First-principles data

Compound & Symmetry & System & Method & Remark & Result & measured \\
\hline
BiSb & #160 & under biaxial strain of +3% in the (11$\bar{2}$0) plane & DFT-PBE & - & mean in-plane normal stress in the tension-positive convention 1.612 GPa & - \\
Pb$_{2}$ZrSnO$_{6}$ & #99 & fixed Pb$_{2}$ZrTiO$_{6}$ cell & DFT-PBEsol & - & ⟨d$_{NN}$⟩ 2.111 angstrom; average first-shell bond length around the Sn site 1.976 angstrom & - \\
Bi4TeSe3 & R-3m & -1% biaxial strain in the (0001) plane & PET-MAD-S 1.6 (machine-learned potential) & - & energy difference ΔE with respect to the unstrained lattice 0.392 meV atom⁻¹; mean in-plane normal stress in the tension-positive convention -0.166 GPa & - \\
rock-salt HfC & Fm-3m & - & DFT-r2SCAN & - & bulk modulus K 251 GPa & bulk modulus 241 GPa (298 K) \\
B$_{6}$P$_{3}$AsSb$_{2}$ & #6 & - & revPBE & - & m$_{h}$* (harmonic average over directions) 0.264 m₀ & - \\
PbZn$_{2}$SSe$_{2}$ & #164 & - & PET-OMAD-S (machine-learned potential) & - & VRH shear modulus G 28.15 GPa; Young's modulus (Voigt–Reuss–Hill average) 74.49 GPa; second-order elastic constant C$_{11}$ 100.5 GPa; second-order elastic constant C$_{12}$ 54.83 GPa; second-order elastic constant C$_{13}$ 51.32 GPa; second-order elastic constant C$_{33}$ 116.6 GPa & - \\
CdHgSe2 & P-4m2 & -0.5% biaxial strain in the (001) plane & DFT-PBEsol & - & cell length a 4.311 angstrom; lattice constant c 6.148 angstrom; mass density 6.845 g cm⁻³; ⟨d$_{NN}$⟩ 2.642 angstrom; distance from cadmium to the closest atom in its first coordination shell 2.637 angstrom; longest center-to-vertex distance in the Cd coordination polyhedron 2.637 angstrom & - \\
zincblende GaP & #216 & - & WC & - & electron effective mass m* 0.32 m₀ & electron mass 0.35 m_e (zincblende, X minimum) \\
YSc$_{2}$Al$_{2}$N$_{5}$ & #44 & - & r2SCAN+rVV10+SOC & - & m$_{h}$* (harmonic average over directions) 0.401 m₀ & - \\
VIr$_{3}$ & #221 & fixed TaIr$_{3}$ cell & DFT-PBEsol & - & second-order elastic constant C$_{44}$ 225.1 GPa; ν (Hill average) 0.198; longitudinal sound speed in the polycrystalline material 5.300 km/s; S-wave velocity of the polycrystalline material 3.252 km/s; θ$_{D}$ from the mean sound velocity 436.9 K & - \\
In$_{6}$P$_{5}$As & #156 & - & DFT-PBE & - & atomic volume 26.9 A^3/atom & - \\
BaPb3 & Pm-3m & on the lattice of CaPb3 & DFT-PBEsol & - & lowest q = 0 optical phonon frequency ν$_{opt}$ (minus sign if imaginary) 22.48 cm-1 & - \\
TlGaSSe & #187 & - & PBEsol+D3(BJ) & doubtful: it includes the strain energy of another functional's geometry & heat of formation -0.35 eV per atom & - \\
ZrTiO4 & P-4m2 & - & SevenNet-l3i5 (machine-learned potential) & - & atomic volume 10.9 A^3/atom & - \\
In$_{2}$SbP & #115 & - & PBE+D3(BJ) & - & atomic volume 30.1 A^3/atom & - \\
cinnabar-type CdTe & #152 & (0001)-plane biaxial strain: +1.5%, cell clamped out of plane & MACE-MPA-0 (machine-learned potential) & - & energy difference ΔE with respect to the unstrained lattice 3.625 meV atom⁻¹; mean in-plane normal stress in the tension-positive convention 1.165 GPa & - \\
YMo$_{4}$N$_{5}$ & #123 & ε_[001] = +3%, uniaxial & DFT (LDA) & - & electronic DOS in a window of about ±0.2 eV centered on the Fermi energy 0.763 states/eV per atom & - \\
Pb$_{2}$FeBiO$_{6}$ & #225 & under an applied pressure of 7.5 GPa & MACE-MPA-0 (machine-learned potential) & not the ground state & atomic volume 13.5 A^3/atom & - \\
SnC$_{5}$Si$_{2}$ & #8 & - & DFT-PBE & - & avg. NN distance at the C site (4 neighbors) 1.777 angstrom & - \\
PdAuSn8 & C222 & at 2 GPa & DFT-PBE & doubtful & density of states at the Fermi level 0.452 states/eV per atom & - \\
Mn$_{6}$ZnGeC$_{2}$ & #123 & - & DFT (LDA) & - & heat of formation -0.08 eV per atom & - \\
L12 Ni$_{3}$Ge & - & - & MACE-MPA-0 (machine-learned potential) & without LO-TO splitting & highest optical phonon frequency at Γ 256 cm-1 & - \\
Sr2HfTiO6 & Pmm2 & +2.4% biaxial strain in the (001) plane, other dimensions held & DFT-PBEsol & - & energy difference ΔE with respect to the unstrained lattice 17.64 meV atom⁻¹; mean in-plane normal stress in the tension-positive convention 8.921 GPa & - \\
Cs$_{2}$Au$_{2}$Br$_{3}$Cl$_{3}$ & #42 & (100)-plane biaxial strain: -3.6%, cell clamped out of plane & DFT-PBEsol & - & calculated E$_{g}$ 0.21 eV & - \\